Computed values

rhombohedral BaGa2GeO6 in R-3, #148 | PBEsol | lowest Γ-point phonon frequency excluding acoustic modes (imaginary reported as negative) 67.32 cm⁻¹
rhombohedral Ce2SeH4 in R-3m, #166 | MACE-MPA-0 (machine-learned potential) | lowest Γ-point phonon frequency excluding acoustic modes (imaginary reported as negative) 84.05 cm⁻¹
monoclinic Co2PdFe2 in C2/m, #12 | PET-OMat-S (machine-learned potential) | lowest Γ-point phonon frequency excluding acoustic modes (imaginary reported as negative) 142.4 cm⁻¹
monoclinic K2H2Te in C2/c, #15 | AM05 | lowest Γ-point phonon frequency excluding acoustic modes (imaginary reported as negative) 39.89 cm⁻¹
trigonal Al3NiPt in P3m1, #156 | PET-OMat-S (machine-learned potential) | lowest Γ-point phonon frequency excluding acoustic modes (imaginary reported as negative) 142.1 cm⁻¹
hexagonal HgP2 in P6_3/mmc, #194 | rev-vdW-DF2 | lowest Γ-point phonon frequency excluding acoustic modes (imaginary reported as negative) 15.91 cm⁻¹
In3Ga3P2As4 in P3m1 | PET-OMAD-S (machine-learned potential) | lowest Γ-point phonon frequency excluding acoustic modes (imaginary reported as negative) 31.79 cm⁻¹
tetragonal Ru2CoPt4Al in P4/mmm, #123 | HSE06 (remark: not the ground state; doubtful) | lowest Γ-point phonon frequency excluding acoustic modes (imaginary reported as negative) 74.73 cm⁻¹
trigonal MgW2O6 in P-31m, #162 | PBEsol | lowest Γ-point phonon frequency excluding acoustic modes (imaginary reported as negative) -341.8 cm⁻¹ | spectral reflectance at 589 nm 12.06 % | RI at 589 nm 1.927 | 589 nm extinction coefficient 0.444 | RI at 193 nm 1.871 | 193 nm extinction coefficient 0.521
triclinic C5H9NO3S in P1, #1, under an applied pressure of 4.5 GPa | r2SCAN+D3(BJ) | lowest Γ-point phonon frequency excluding acoustic modes (imaginary reported as negative) 104.6 cm⁻¹
trigonal MgBeCd4Se6 in P3m1, #156 | SevenNet-0 (machine-learned potential) | lowest Γ-point phonon frequency excluding acoustic modes (imaginary reported as negative) 19.66 cm⁻¹
cubic RbVN2 in Fd-3m, #227 | HSE03 | lowest Γ-point phonon frequency excluding acoustic modes (imaginary reported as negative) -68.32 cm⁻¹
orthorhombic Ti3Co2PdSi3 in Amm2, #38 | MACE-MPA-0 (machine-learned potential) | lowest Γ-point phonon frequency excluding acoustic modes (imaginary reported as negative) 124.0 cm⁻¹
rhombohedral CaSrSTe in R3m, #160 | PBEsol | lowest Γ-point phonon frequency excluding acoustic modes (imaginary reported as negative) 105.5 cm⁻¹ | average high-frequency dielectric constant 5.991 | long-wavelength index of refraction (isotropic average) 2.448 | optical birefringence (extraordinary minus ordinary) -0.035
tetragonal BaRu2SiP in I4mm, #107 | PBEsol | lowest Γ-point phonon frequency excluding acoustic modes (imaginary reported as negative) 100.3 cm⁻¹
rock-salt CdO, ε_[001] = +1.5%, uniaxial | LDA | lowest Γ-point phonon frequency excluding acoustic modes (imaginary reported as negative) 224.1 cm⁻¹